DFT results

[vdW-DF-C09] LaAg3Zn2 [P6_3/mmc], (10-10) face, thickness t = 3.9 Å (remark: doubtful: it includes the strain energy of another functional's geometry): surface energy σ = 1.4 J m⁻²
[r2SCAN] VW3 [Immm]: bulk elastic modulus = 291 GPa
[HSE06] In7NiSe8 [Cm], dopants far apart (remark: doubtful: it includes the strain energy of another functional's geometry): pairwise interaction energy ΔE_int (positive = repulsive) = -1.549 eV
[PBEsol] ZrNi2Al5 [C2/m], Hf substituting for Zr, 1 in 4 (remark: doubtful): mean density of states in a window of roughly ±0.4 eV centred on E_F = 0.300 states/eV per atom
[PET-OMAD-S+D3(BJ) (machine-learned potential)] Nb2Se9 [C2/c], neutral point defect V_Se (site 5 of 5), selenium-rich, 44 atoms/cell: defect formation energy = 0.8 eV
[r2SCAN] Ti2VC [P6_3/mmc]: E_form = -0.4 eV per atom
[SCAN+rVV10] Pd2Au2Ag3 [C2/m], (110) face, thickness t = 7.3 Å (remark: doubtful: it includes the strain energy of another functional's geometry): surface energy σ = 1.7 J m⁻²
[PBEsol] Rb3K2AgSb2 [R-3m] (remark: doubtful): ⟨ε_∞⟩ = 6.917, mean long-wavelength refractive index = 2.630
[PBEsol] FeCo3Ni3 [P6_3/m]: V/N = 10 Å^3/atom
[r²SCAN+D3(BJ)] Al2BAs3, (010) film, about 11 Å thick, orientation given in the ordered crystal's axes, with phosphorus in place of the outermost arsenic: ionization potential (IP) = 4.9 eV
[r2SCAN] Ni2CuSn4 [R-3m], (10-11) surface, 3.6 Å film: mean nearest-neighbour distance = 2.532 Å, slab thickness between the outermost nuclei = 1.748 Å, minimum distance between any two atoms = 2.516 Å
[HISS] Nb4W2Mo3 [P-3m1], (11-20) face, thickness t = 4.5 Å (remark: doubtful: it includes the strain energy of another functional's geometry): surface energy σ = 3.2 J m⁻²